We ran HSE06 on r2SCAN geometries on an In atom (bonded to 5 O; to 6 O without the defect; 2.58 Å from the defect) at interstitial H (charge +1; as a hydroxyl; nearest metals Ga at 2.4 Å, In at 2.6 Å, In at 2.8 Å, In at 2.9 Å and Zn at 3.2 Å) in amorphous In-Ga-Zn-O (In:Ga:Zn = 10:1:1) (remark: such values missed their lab check, which had only other elements; a learned potential made the glass; includes a lasting rearrangement of the glass) and found that its ¹¹⁵In quadrupolar coupling constant C_Q is 315 MHz. We ran HSE06 on r2SCAN geometries on an In atom (bonded to 6 O; 3.35 Å from the defect) at an O vacancy with one H 4.1 Å away (charge +1; as H on metal; the missing O was bonded to 4 In; the metals nearest to the vacant site are In at 2.2 Å, In at 2.3 Å, In at 2.5 Å, In at 2.7 Å and Zn at 2.9 Å) in amorphous indium zinc oxide with an atomic In:Zn ratio of 5:1 (remark: such values missed their lab check, which had only other elements; a learned potential made the glass) and found that its ¹¹⁵In quadrupolar coupling constant C_Q is 185 MHz. We ran LAK on r2SCAN geometries on an In atom (bonded to 6 O at 2.03 to 2.59 Å) in amorphous indium zinc oxide with an atomic In:Zn ratio of 2:1 (quenched structure 4, no defects) (remark: such values missed their lab check, which had only other elements; a learned potential made the glass) and found that its ¹¹⁵In quadrupolar coupling constant C_Q is -349 MHz. We ran LAK on r2SCAN geometries on an In atom (bonded to 5 O at 2.03 to 2.18 Å) in amorphous In2O3 (defect-free, quenched sample 6) (remark: such values missed their lab check, which had only other elements; a learned potential made the glass) and found that its ¹¹⁵In quadrupolar coupling constant C_Q is 91 MHz. We ran LAK on r2SCAN geometries on an In atom (with a share of the trapped electrons; neighbours O at 2.12, 2.20, 2.25, 2.40 and 2.59 Å; nearest metal In at 2.70 Å; 2.92 Å from the defect) at interstitial H (charge -1; as a hydroxyl; nearest metals Ga at 2.3 Å, Ga at 2.6 Å, In at 2.6 Å, In at 2.9 Å and Ga at 3.1 Å) in amorphous indium gallium oxide with an atomic In:Ga ratio of 1:1 (remark: such values missed their lab check, which had only other elements; a learned potential made the glass; metals trap two of the electrons, and in HSE06 such forms are almost never as stable as charge +1; includes a lasting rearrangement of the glass) and found that its ¹¹⁵In quadrupolar coupling constant C_Q is -306 MHz and its ηQ is 0.19. When an In atom (bonded to 5 O; 3.89 Å from the defect) at an O vacancy (charge +2; the missing O was bonded to 2 In and 1 Ga; nearest metals Ga at 2.3 Å, In at 2.5 Å, In at 2.5 Å, Ga at 2.6 Å and In at 2.9 Å) in amorphous indium gallium oxide with an atomic In:Ga ratio of 3:1 is calculated with LAK on r2SCAN geometries (remark: such values missed their lab check, which had only other elements; a learned potential made the glass), the ¹¹⁵In quadrupolar coupling constant C_Q is -61 MHz. We ran r2SCAN meta-GGA on an In atom (bonded to 4 O and 1 H; to 5 O without the defect; 1.96 Å from the defect) at interstitial H (charge -1; as H on metal; nearest metals Ga at 1.6 Å, In at 2.0 Å, Zn at 3.0 Å, Ga at 3.1 Å and In at 3.5 Å) in amorphous In-Ga-Zn-O (In:Ga:Zn = 2:3:1) (remark: such values missed their lab check, which had only other elements; a learned potential made the glass; usually not the lowest form at this charge; includes a lasting rearrangement of the glass) and found that its ¹¹⁵In quadrupolar coupling constant C_Q is 253 MHz and its ηQ is 0.51. When an In atom (bonded to 4 O and 1 H; to 5 O without the defect; 2.12 Å from the defect) at an O vacancy holding two H (charge +2; as one H on metal and a hydroxyl; the missing O was bonded to 3 In; nearest metals In at 2.1 Å, In at 2.1 Å, In at 2.2 Å, In at 3.0 Å and In at 3.5 Å) in amorphous In-Ga-Zn-O (In:Ga:Zn = 4:1:1) is calculated with LAK on r2SCAN geometries (remark: such values missed their lab check, which had only other elements; a learned potential made the glass; the structure isn't a minimum in HSE06), the ¹¹⁵In quadrupolar coupling constant C_Q is -235 MHz. We ran HSE06 on r2SCAN geometries on an In atom (bonded to 6 O; 3.44 Å from the defect) at interstitial H (charge +1; as a hydroxyl; nearest metals In at 2.5 Å, In at 2.6 Å, Ga at 2.6 Å, In at 3.0 Å and In at 3.3 Å) in amorphous indium gallium oxide with an atomic In:Ga ratio of 2:1 (remark: such values missed their lab check, which had only other elements; a learned potential made the glass) and found that its ¹¹⁵In quadrupolar coupling constant C_Q is -409 MHz. We ran r2SCAN meta-GGA on an In atom (bonded to 5 O; 2.47 Å from the defect) at an O vacancy with two H 3.6 and 3.9 Å away (charge +2; as one H on metal and a hydroxyl; the missing O was bonded to 1 In and 3 Zn; the metals nearest to the vacant site are Zn at 1.7 Å, Zn at 2.2 Å, Zn at 2.2 Å, In at 2.5 Å and Zn at 3.0 Å) in amorphous In-Ga-Zn oxide (In:Ga:Zn = 2:1:3) (remark: such values missed their lab check, which had only other elements; a learned potential made the glass) and found that its ¹¹⁵In quadrupolar coupling constant C_Q is 389 MHz and its ηQ is 0.14. When an In atom (bonded to 5 O; 3.77 Å from the defect) at an O vacancy with one H 2.1 Å away (charge -1; as H on metal; the missing O was bonded to 1 In and 3 Zn; the metals nearest to the vacant site are Zn at 1.6 Å, Zn at 1.9 Å, In at 2.0 Å, Zn at 2.7 Å and Zn at 3.3 Å) in amorphous In-Ga-Zn-O (In:Ga:Zn = 3:1:1) is calculated with HSE06 on r2SCAN geometries (remark: such values missed their lab check, which had only other elements; a learned potential made the glass; it may ionize in a larger cell; metals trap two of the electrons, and in HSE06 such forms are almost never as stable as charge +1), the ¹¹⁵In quadrupolar coupling constant C_Q is 230 MHz.